Crystal & Symmetry & System & Functional & Remark & Result \\
\hline
clean α-quartz SiO$_2$(0001) terminated with Si–O–Si bridges & - & reaction SiH(NMe2)3 → SiH(NMe2)2* + NMe2* (dissociative adsorption), 1.44 nm² cell & RPBE//r²SCAN+rVV10 & not checked against measurements; another bond may react more easily; may be largely strain & reaction energy ΔE (separated reactants → product) 4.55 eV \\
formation of CrO$_2$(N(CH$_3$)$_2$)Cl and SiH$_3$Cl from CrO$_2$Cl$_2$ and SiH$_3$N(CH$_3$)$_2$ in the gas phase & - & - & PW6B95-D3(BJ)//ωB97X-D3(BJ) & not checked against measurements & H(products) − H(reactants) at 298 K -67.3 kJ/mol \\
β-Ga$_2$O$_3$ & C2/m, no. 12 & complex formed by Sn replacing Ga and Mg replacing Ga, in its lowest form at each charge & DD-r²SCAN & not checked against measurements & V$_{rel}$ (q = +1, E$_F$ = VBM) 10.0 Å^3; defect relaxation volume in charge state +1 at E$_F$ = E$_{CBM}$ 17.1 Å^3 \\
reaction Ru(CH2CHCH2)2(cod)* → Ru(CH2CHCH2)(CH2CCH2)(cod)* + H* on Ru(0001) precovered with 10.1 H per nm² & - & 1.59 nm² cell, cod: 1,5-cyclooctadiene & optB88-vdW//rev-vdW-DF2 & the same calculation in rev-vdW-DF2 missed its lab check on clean surfaces' barriers; the search may have missed a lower arrangement of the layer; it binds differently on the clean surface & change in transition-state energy from the clean surface, with both energies relative to the gas 0.59 eV \\
gas-phase abstraction MoH2Cp2 + F → MoHCp2 + HF & - & - & ωB97M-V//ωB97X-D3(BJ) & this method missed its lab check on transition metals' reaction enthalpies & H(products) − H(reactants) at 298 K -283.9 kJ/mol; Gibbs free energy of reaction at 100 °C and 1 bar -293.2 kJ/mol; Gibbs free energy of reaction at 200 °C and 1 bar -295.5 kJ/mol; Gibbs free energy of reaction at 300 °C and 1 bar -297.6 kJ/mol; Gibbs free energy of reaction at 400 °C and 1 bar -299.6 kJ/mol \\
amorphous In-Zn oxide (In:Zn = 2:1) & - & O atom (bonded to 4 In; to 3 In without the defect; 3.08 Å from the defect) at an O vacancy holding two H (charge +2; as one H on metal and a hydroxyl; the missing O was bonded to 3 In and 1 Zn; nearest metals In at 2.1 Å, In at 2.1 Å, In at 2.6 Å, Zn at 2.9 Å and In at 3.2 Å) & r²SCAN & not checked against measurements; a learned potential made the glass; without the cell's charged background, about 0.2 eV higher per unit of positive charge; with the core hole its sign may differ & initial-state ΔBE(O 1s) vs. the O mean in the defect-free film 0.17 eV; change in the atom's initial-state O 1s binding energy on introducing the defect 0.34 eV \\
atomic N adsorbed on Rh(111) precovered with 2.5 Me-amd per nm² & - & 1.57 nm² cell, Me-amd: N,N'-dimethylacetamidinate & RPBE//rev-vdW-DF2 & the same calculation in rev-vdW-DF2 missed its lab check on clean surfaces; the clean surface's cell may differ in width & weakening of adsorption relative to the clean surface (positive if weaker) 0.02 eV \\
bare monoclinic ZrO2(-111) & - & ordered monolayer of the carboxylic acid C12H25NO2 (R-COOH → RCOO* + H*, R = 11-aminoundecyl, H* on a surface anion), 4.51 molecules per nm², 2 per cell & BEEF-vdW on rev-vdW-DF2 geometries & this kind of calculation missed its lab check; such changes were mostly too negative & work function shift ΔΦ on coating (vacuum-level step, excluding band bending) -1.80 eV \\
amorphous Si2N2O with 1.7 NH2, 3.4 OH and 3.4 NH per nm² & - & etch step (*N)(*O)2SiF + HF(g) + H2O(g) → (*N)(*O)SiF2 + *OH + H2O(g) (HF breaking the Si-O back bond, with H2O as the proton's relay), at the Si that starts bonded to F at 1.59, O at 1.62, O at 1.62 and N at 1.70 Å, whose 1.62 Å bond breaks, 1.18 nm² cell & RPBE//r²SCAN+rVV10 & r2SCAN+rVV10 missed its lab check on barriers; a higher saddle may lie on the way; a lower path may exist; its edge-sharing tetrahedra may be unusually reactive; one patch of a glass that a learned potential made; one site of one small amorphous model; the surface is metastable, as it has a lower form & ΔE‡ relative to the adsorbed reactants 2.22 eV; E$_{TS}$ (relative to separated reactants) 1.44 eV; reverse activation energy relative to the adsorbed products 1.51 eV \\
uncovered (111) face of palladium & - & C atom (bonded to O and 2 C, and to Pd of the surface; C-O 1.33 Å, C-C 1.47 to 1.53 Å, C-surface Pd 2.12 Å) of intact adsorbed hexafluoroacetylacetone (enol), coverage 0.95 per nm² & r²SCAN ΔSCF on r²SCAN+rVV10 geometries & not checked against measurements & core-level C 1s binding-energy shift (relative to C bonded to O and 2 C in gaseous Hhfac, 1.23, 1.43 and 1.54 Å from its heavy neighbours, after adding the adsorbate-free surface's work function) -3.58 eV; initial-state part of the C 1s shift (relative to C bonded to O and 2 C in gaseous Hhfac, 1.23, 1.43 and 1.54 Å from its heavy neighbours, after adding the adsorbate-free surface's work function) -0.30 eV; final-state (screening) part of the C 1s shift (relative to C bonded to O and 2 C in gaseous Hhfac, 1.23, 1.43 and 1.54 Å from its heavy neighbours, after adding the adsorbate-free surface's work function) -3.28 eV \\
Pt adatom on Nb(100) & - & - & r²SCAN+rVV10 & - & nearest-neighbor Nb distance at the lowest-energy site 2.68 Å; h$_{ad}$ at the global-minimum site (zero at the clean surface's outermost atom) 1.54 Å; QTAIM (Bader) charge at the minimum-energy site -1.24 e; Hirshfeld spin moment (absolute value) of the adsorbed atom at its global-minimum adsorption site 0.00 Bohr magnetons \\
amorphous oxide of Ga and Zn in the atomic ratio 1:2 & - & O atom (bonded to 2 Ga and 2 Zn; to 1 Ga and 2 Zn without the defect; 2.64 Å from the defect) at an O vacancy with one H 2.8 Å away (charge -1; as H on metal; the missing O was bonded to 3 Ga; the metals nearest to the vacant site are Ga at 1.5 Å, Ga at 1.6 Å, Ga at 2.5 Å, Zn at 3.3 Å and Zn at 3.7 Å) & HSE06 on r²SCAN geometries & such values missed their lab check; a learned potential made the glass; metals trap two of the electrons, and in HSE06 such forms are almost never as stable as charge +1 & C_Q (e²qQ/h) of ¹⁷O 3.30 MHz \\